First-principles data

With HSE, we obtain for B on Si's site next to Zn on Si's site in diamond cubic Si in Fd-3m (charge 0, spin 1/2, about Cs symmetry, nucleus: Si with 4 Si at 2.35 to 2.36 Å, 3.79 Å from the atom with the most spin, mean of 2 alike) (remark: the ground state is unsure; probably depends on the cell's size; the isotropic part lacks core polarization) an isotropic HFCC of ²⁹Si of -5.17 MHz and an anisotropic ²⁹Si hyperfine constant b (A∥ = a + 2b) of -2.71 MHz.